First-principles data

DFT-HSE06 run on O vacancy near the interface in Hf0.5Zr0.5O2/SiO2/Si(001), 0.4 Å into the amorphous SiO2 from interface 3, the second interface of SiO2 with Hf0.5Zr0.5O2, at a site bonded to 1 Hf + 1 Si + 1 Zr (remark: one site in one model; shallow levels aren't counted) finished: stable charge across the gap of Si = 0.00 e
LAK run on Si-for-Hf substitution in the amorphous HfO2 layer of an Pt(111)-electrode stack, 3.2 Å from the electrode's outer plane at interface 1, in the amorphous HfO2, at a site bonded to 6 O, 9.9×10¹³ per cm² (remark: one site in one model; another form of the defect shifts it differently; run without spin; only its sign was checked against measurements) finished: shift of the electron barrier (positive if the effective work function rises) = 0.49 eV
ωB97M-V//ωB97X-D3(BJ) run on the gas-phase dissociation SnH3I⁺ → SnH2I + H⁺ (remark: not checked against measurements) finished: dissociation energy at 0 K = 7.44 eV
DFT-HSE06 run on 3C-SiC (F-43m), O_i defect, neutral (remark: from a small supercell, whose images affect the defect strongly; rough, as an atom is too loosely held to be harmonic) finished: on-site force constant of O (softest direction) = 1.6 eV/Å², on-site force constant of O (intermediate direction) = 9.8 eV/Å², on-site force constant of O (stiffest direction) = 72.8 eV/Å²
transition-state theory on ωB97M-V//r2SCAN+rVV10 run on (101) surface of α-cristobalite SiO2 with 4.9 single Si-OH groups per nm², bis(ethylcyclopentadienyl)ruthenium adsorbed on a full inhibitor layer of (dimethylamino)trimethylsilane (bound by SiMe3(NMe2) + H* → SiC3H9* + C2H7N; 2.5 per nm²), 1.63 nm² cell (remark: not checked against measurements; with estimated vibrations) finished: log10 of the rate constant of molecular desorption in s⁻¹ (150 °C) = 11.0, log10 of the rate constant of molecular desorption in s⁻¹ (250 °C) = 12.4
r2SCAN+rVV10 run on clean Si(001)-2×1, with one Ga atom in the nearest like top site that isn't bonded to the site, reaction SiH2Cl2(g) → SiHCl2* + H* (dissociative adsorption) at the two atoms of one dimer (bare Si and bare Si), 2.36 nm² cell finished: Si-Si distance at the transition state (a bond that the reaction forms) = 2.88 Å, H-Si distance at the transition state (a bond that the reaction forms) = 1.67 Å, Si-H distance at the transition state (a bond that the reaction breaks) = 1.61 Å, lower bound on the transition state's imaginary frequency = 90 cm-1
r2SCAN on HSE06 geometries run on alpha-Al2O3 (R-3c), Zr_Al defect, charge -1, spin 1, about C3 symmetry, nucleus: Al with 6 O at 1.84 to 1.97 Å, 4.76 Å from the atom with the most spin, mean of 3 alike (remark: the sign means little, as η is near 1) finished: quadrupole coupling eQVzz/h of ²⁷Al = 2.02 MHz
harmonic transition-state theory on RPBE//rev-vdW-DF2 run on the reaction BH3* → BH2* + H* on Mo(110) finished: log10 of the forward rate constant in s⁻¹ (200 °C) = 10.6, log10 of the forward rate constant in s⁻¹ (300 °C) = 11.1, log10 of the forward rate constant in s⁻¹ (400 °C) = 11.5, log10 of the backward rate constant in s⁻¹ (300 °C, per site at unit coverages) = 8.3, log10 of the reaction probability per collision from the gas (300 °C) = 0.0
r2SCAN+rVV10 run on nonpolar o-phase (Pbcn) HfO2 (010) film with 2 layers of metal ions and vacuum on both sides, indexed on a 4.9 × 5.7 × 5.2 Å cell, bare (remark: not checked against measurements) finished: effective coordination number in cation layer 1 (counted from the surface, mean of both faces) = 4.6
B2GP-PLYP-D3(BJ)//ωB97X-D3(BJ) run on the gas-phase ion-pair formation e⁻ + TaCl2(NMe2) → TaCl2⁻ + NMe2⁺ + e⁻ (remark: not checked against measurements; a ground state's spin is unsure; the ion is taken intact, though it has a lower isomer) finished: thermochemical threshold energy at 0 K = 11.42 eV
ωB97M-V//ωB97X-D3(BJ) run on dissociative electron ionisation of an isolated NH2Br molecule giving neutral NH2, Br⁺ and 2 outgoing electrons (remark: not checked against measurements) finished: thermochemical threshold energy at 0 K = 13.81 eV
r2SCAN-D4//ωB97X-D3(BJ) run on gas-phase dissociative ionization e⁻ + SnMeEt → SnMe⁺ + C2H5 + 2 e⁻ (remark: not checked against measurements) finished: thermochemical threshold energy at 0 K = 8.81 eV
ωB97X-D3(BJ) run on homogeneous gas reaction in which RhCl(PF3) oxidatively adds HI to afford RhHClI(PF3) finished: Hirshfeld charge on the Rh in the first reactant = 0.35 e, I-H distance (reacting bond in the second reactant) = 1.61 Å, I-H Mayer bond order (reacting bond in the second reactant) = 0.99, Hirshfeld charge on the I in the second reactant = -0.06 e
harmonic transition-state theory on r2SCAN+rVV10//rev-vdW-DF2 run on reaction Ni(tmeda)(C2H4)Cl* → Ni(tmeda)Cl* + C2H4* on Al/Ni-terminated NiAl(110), tmeda: tetramethylethylenediamine (remark: the same calculation in rev-vdW-DF2 missed its lab check on barriers; only an estimate, as no saddle converged) finished: log10 of the backward rate constant in s⁻¹ (300 °C, per site at unit coverages) = 7.6
HSE06 on r2SCAN geometries run on a-InGaZnO (In:Ga:Zn = 5:1:3), Zn atom (bonded to 4 O; 3.88 Å from the defect) at interstitial H (charge +1; as a hydroxyl; nearest metals Zn at 2.2 Å, Ga at 2.5 Å, In at 2.7 Å, In at 2.7 Å and In at 2.7 Å) (remark: such values missed their lab check; a learned potential made the glass; the structure isn't a minimum in HSE06) finished: quadrupole coupling C_Q of ⁶⁷Zn = 18.5 MHz
ωB97M-V/SMD//B3LYP-D4 with no outer waters run on aqueous conversion of [Fe(CN)3(H2O)3]⁻ (octahedral, quintet, ligand bound by 3 C) to [Fe(CN)3(H2O)2]⁻ (trigonal bipyramidal, quintet, ligand bound by 3 C), balanced by liquid water; ligand, in any protonation state: cyanide (remark: not checked against measurements; a species may have a lower form) finished: standard Gibbs energy change at 25 °C = -5.7 kJ/mol
PBE0-D3(BJ)/SMD//B3LYP-D4 with 12 explicit outer waters run on aqueous-phase complexation reaction HfF(OH)3(H2O)3 + HF ⇌ HfF2(OH)2(H2O)2 + 2 H2O (remark: not checked against measurements, and ωB97M-V/SMD's mean absolute error on binding constants is 1.8 log units) finished: log10 of the equilibrium constant at 25 °C = 8.2
ωB97M-V//ωB97X-D3(BJ) run on gas-phase dissociation GaMe2(OAc) → GaMe(OAc) + CH3 (remark: not checked against measurements) finished: bond dissociation energy at 0 K = 3.34 eV
transition-state theory on RPBE//r2SCAN+rVV10 run on Si(100) 2×1 with both atoms of every dimer bearing one H, etch step H2O2(g) → H2O (near the surface, with no covalent bond to it) + O (on the site's own Si and its neighbour Si), with the surface's Si-Si (the named bond) parted (the first reaction of H2O2 near the Si-Si dimer bond of (*O)(*Si)(*SiH)SiH; O inserted in one of its back bonds), 1.18 nm² cell (remark: r2SCAN+rVV10 missed its lab check on barriers; another bond may react more easily) finished: log10 of the rate of crossing the barrier in s⁻¹ (from the gas at 1 Torr, per free site, 25 °C) = -7.6, log10 of the rate of crossing the barrier in s⁻¹ (from the gas at 1 Torr, per free site, 250 °C) = -3.4, log10 of the rate of crossing the barrier in s⁻¹ (from the gas at 1 Torr, per free site, 600 °C) = -0.9
RPBE run on Nb vacancy on Si-terminated C40 NbSi2(10-11), ideal cut (remark: the same calculation in r2SCAN missed its lab check on pure metals' adatoms; its lowest form is Si vacancy plus Nb vacancy plus Si adatom; a lower path may exist; may depend on the cell's size; may not be converged with the cell's size; uses lower magnetic states in which it wasn't relaxed; another, rearranged cut of this plane is lower; this ideal face wouldn't be stable in equilibrium) finished: migration barrier (along [010]) = 3.64 eV, activation energy of diffusion, formation plus migration (along [010], stoichiometric crystal at 300 °C) = 3.87 eV, migration barrier counted from the lowest metastable state on its path (along [010]) = 2.73 eV, saddle-point energy relative to the unreconstructed defect (along [010]) = 2.91 eV
LC-ωPBE-D3(BJ)/SMD//B3LYP-D4 with no outer waters run on aqueous conversion of [Cu(C2H8N2)2(H2O)2]²⁺ (octahedral, doublet, ligand bound by 4 amine N) to [Cu(C2H8N2)2(H2O)]²⁺ (square pyramidal, doublet, ligand bound by 4 amine N), balanced by liquid water; ligand, in any protonation state: ethylenediamine (remark: not checked against measurements) finished: standard Gibbs energy change at 25 °C = -6.8 kJ/mol
r2SCAN-D4/SMD//B3LYP-D4 run on reaction in water of the OH⁻ anion with the silicon nitride model compound Si(NHSiH3)(NH2)2-NHSiH3 to break the Si–N bond, 3 further explicit waters, etchant at 1 mol/L, associative path (remark: this method missed its lab check; in ωB97M-V/SMD it lies below a neighboring minimum, so is no barrier from that side) finished: Gibbs energy of the third transition state relative to the separated reactants (Si-N breaks, 25 °C) = 47.9 kJ/mol
TASK run on N vacancy with added S near the Si3N4/Si(001) interface, 0.1 Å into the Si from interface 1 (remark: one site in one model; shallow levels aren't counted) finished: stable charge with the Fermi level at the VBM of Si = 1 e, stable charge with the Fermi level at the CBM of Si = 0.00 e
r2SCAN with half a core hole run on amorphous InGaZnO4, O atom (of a hydroxyl; neighbours Ga at 1.88 Å (which has 4 O), Zn at 2.10 Å (5 O), Zn at 2.23 Å (5 O); H at 0.973 Å; 0.97 Å from the defect) at interstitial H (charge +1; as a hydroxyl; nearest metals Ga at 2.4 Å, Zn at 2.5 Å, Zn at 2.7 Å, Zn at 2.8 Å and Ga at 2.9 Å), 1 eV broadening, energy scale calibrated to ZnO's measured peak (remark: such values missed their lab check; a learned potential made the glass; includes a lasting rearrangement of the glass) finished: onset of the O K-edge absorption (where the cross-section reaches 0.25 Mb) = 534.48 eV, centroid of the O K-edge absorption (over 528 to 548 eV) = 540.21 eV, peak energy of the O K-edge absorption (1st of 2 peaks) = 537.9 eV, peak energy of the O K-edge absorption (2nd of 2 peaks) = 546.8 eV
optB86b-vdW run on a 3-layer stack of GaS in AbbA CaaC AccA stacking, sites lettered from the bottom, anions in capitals (remark: not checked against measurements) finished: mean electrostatic potential at layer 2's atoms minus layer 1's (from the bottom) = 22.7 mV, mean electrostatic potential at layer 3's atoms minus layer 2's (from the bottom) = -6.5 mV
DFT-r2SCAN run on Cu (Fm-3m), free-standing 5.06 nm thick (110) film, 40 atomic layers (remark: this method missed its lab check on elements' work functions) finished: work function = 4.35 eV
r2SCAN+rVV10 run on Al single atom on defective free-standing 1H-WSe2 monolayer with a four-atom vacancy (1 W + 3 neighbouring Se) cut from the upper side (remark: not checked against measurements; a trap on the path costs more to leave; from below, a trap on the path costs more to leave; leaving the opening costs more) finished: barrier to pass through the sheet from where it lands (from above) = 0.05 eV, barrier to pass through the sheet from where it lands (from below) = 1.20 eV
r2SCAN on r2SCAN+rVV10 geometries run on Al in place of Hf paired with a vacancy of O at the 180° domain wall on (010) in polar orthorhombic (Pca21) Hf0.5Zr0.5O2, with the tetragonal pattern kept and the polar layers in register, cations ordered in planes that alternate along c, charge +1, defect at (0, 0, 0) and (-0.25, -0.25, -0.25) of the non-polar parent's cell, 3-fold O site, one defect per 53 Å² of wall (remark: not checked against measurements; the defect partly reverses its neighbours; uncorrected for its images' field, which can attract the wall) finished: size of its energy difference between the two domains = 0.612 eV
DD-RSH-CAM run on polar orthorhombic ZrO2, Na_i defect (remark: this charge state isn't settled) finished: distance from the Na atom to its nearest neighbour, O (charge +1) = 2.00 Å, distance from the Na atom to its nearest neighbour, O (charge -1) = 2.03 Å
r2SCAN with spin–orbit coupling + Boltzmann transport with a constant mean free path run on B2 MgAu (Pm-3m), r2SCAN structure (remark: the same calculation in r2SCAN missed its lab check) finished: ordinary weak-field Hall coefficient at 295 K (negative if electron-like) = -0.270 ×10⁻¹⁰ m³/C
r2SCAN+rVV10 run on hydrogenated amorphous silicon, with 10% H (modelled as H12Si108), one HF molecule, at one cell's lowest site, centred 2.64 Å from the nearest atom of the undisturbed glass, closest contact H to Si 2.40 Å, at rest (remark: a learned potential made the glass; for the intact gas, which may also react with the glass) finished: Bader charge of the molecule = -0.11 e, bond length in the molecule = 0.956 Å, largest displacement of an atom of the glass = 0.46 Å, strain energy of the glass = 0.04 eV
HSE06 (partly with r2SCAN force constants) + T-matrix and Boltzmann transport run on zinc-blende GeSi (F-43m), In on Si's site, ordered model, charge -1, no free-carrier scattering, 1e20 defects/cm³, 300 K, relaxation-time approximation (remark: the same calculation in r2SCAN missed its lab check on dopants that give free carriers; the real, disordered material conducts heat much less well) finished: phonon frequency (below which 50% of the heat is carried) = 1.4 THz, phonon mean free path (below which 50% of the heat is carried) = 540 nm